Compound, Symmetry, Case, Functional, Remark, Result
CsBa3Sc12Ge4N9, P4/nmm, -, DFT-r2SCAN, -, modulus of rigidity 37 GPa; elastic modulus (E) 90 GPa
Rb2Ta2WTeO12, C2/m, -, DFT-HSE06, -, theoretical energy band gap 4.64 eV
KZr10O2N9, P-3m1, no spin, DFT-r2SCAN, -, D_calc 6.65 g/cm³; cohesive energy Ec 6.82 eV/atom; total density of states (TDOS) at EF 0.212 per eV per atom
MgAl2SnN4, P-421c, (101) surface, DFT-r2SCAN, may be polar, surface formation energy 2.10 J m-2
Ba2BiScO6, Fm-3m, "(100) surface, against: water", band alignment in G0W0 (on r2SCAN's bands), from the mean of two faces 1.6 eV apart; about 1.2 eV more on a face of like energy, quasiparticle ionisation energy (IE) from G_0W_0 6.11 eV; E_vac − E_CBM (G_0W_0) 2.21 eV; G0W0 driving force for oxygen evolution at pH 7 0.85 eV
Ba3TiO5, I4/mcm, (1 0 0)-oriented surface, DFT-r2SCAN, -, surface formation energy 0.68 J m-2
LaMoO4, C2/c, -, r2SCAN+U, -, mean atomic volume 13.8 Å^3/atom
NbPt7B, P4/mcc, -, r2SCAN+rVV10, -, modulus of rigidity 37 GPa; elastic modulus (E) 107 GPa
Nb3Mo3Hg, P4/nmm, (0 0 1)-oriented surface, RPBE, -, adsorption energy of atomic hydrogen at the GGA-RPBE level 0.59 eV; RPBE-calculated adsorption energy E_ads for OH 0.60 eV; ΔE_H* − ΔE_OH* from RPBE -0.01 eV
Cu3Zn4, I-43m, -, DFT-r2SCAN, -, formation energy from the elements 0.00 eV/atom
MnFe2Si3, Cmmm, (1 3 1)-oriented surface, DFT-r2SCAN, -, vacuum work function 4.66 eV
Ta2Mo4C5, P2/m, -, DFT-r2SCAN, -, theoretical energy band gap 0.00 eV
PrNi7, C2/m, -, DFT-r2SCAN, 4f moments left out, net spin moment 0.42 Bohr magnetons per atom
Rb2Si4O9, P6_3/m, (10-10)-oriented surface, DFT-r2SCAN, -, surface formation energy 1.10 J m-2
Fe2CoSn, Cmcm, (010) surface, DFT-r2SCAN, -, vacuum work function 4.60 eV
KLa5Zn2Ge2O6, P-3m1, -, DFT-r2SCAN, -, mean atomic volume 19.5 Å^3/atom
ordered Sn0.5Si0.5OF2, P-1, -, G0W0 from r2SCAN, -, quasi-particle gap from single-shot GW 7.00 eV
Lu4Ni3Si2PI, P-6m2, -, DFT-r2SCAN, -, net spin moment 0.00 Bohr magnetons per atom
IrBi2, P2_1/c, (0 1 0)-oriented surface, DFT-r2SCAN, -, vacuum work function 4.33 eV
Lu2O2(CO3) (lutetium oxycarbonate), Cmcm, (1 1 0)-oriented surface, DFT-r2SCAN, -, surface formation energy 0.68 J m-2
ScSiSe3, R-3, -, r2SCAN+rVV10, -, shallow-donor binding energy in the hydrogenic effective-mass approximation 212.1 meV; effective donor Bohr radius aD 3.2 Å; static relative permittivity εr screening a point charge 10.9
Ba3SnSi3Se, R3c, (11-26)-oriented surface, r2SCAN+rVV10, perhaps lowered by a distortion, surface formation energy 0.61 J m-2
LaRuOsSi2, Cmme, -, DFT-r2SCAN, -, average energy of a set of vacancies 2.98 eV
ordered Mg0.25Zn0.75Te0.25S0.75, Cmc2_1, -, r2SCAN+rVV10, -, mean atomic volume 22.2 Å^3/atom
La2YPt2, R-3, -, DFT-r2SCAN, -, net spin moment 0.00 Bohr magnetons per atom
LiCuCdSiSe4, Pc, -, r2SCAN+rVV10, -, bulk modulus B 50 GPa
ordered Na2BaMg0.75Zn0.25P2O8, P-1, -, DFT-r2SCAN, -, formation energy from the elements -2.75 eV/atom
LiAlC, P4/nmm, no spin, DFT-r2SCAN, -, D_calc 2.34 g/cm³; cohesive energy Ec 4.44 eV/atom
Sr4AcAsSe4, I4/mmm, -, r2SCAN+rVV10, -, modulus of rigidity 33 GPa; elastic modulus (E) 81 GPa
MgP2, P4_12_12, -, DFT-r2SCAN, -, D_calc 2.08 g/cm³; ΔE vs. competing phases 60 meV atom⁻¹; cohesive energy Ec 3.32 eV/atom
β-ditantalum nitride, -, (10-10)-oriented surface, DFT-r2SCAN, -, vacuum work function 3.42 eV
Ni12Pd4B, Im-3m, -, DFT-r2SCAN, -, largest atom-resolved magnetic moment 0.87 Bohr magnetons; μ_0M_s 0.52 T; Fermi-level spin polarization magnitude 73 %; magnetic energy difference ΔE = E_other − EFM (lowest-energy other order) 41 meV per magnetic atom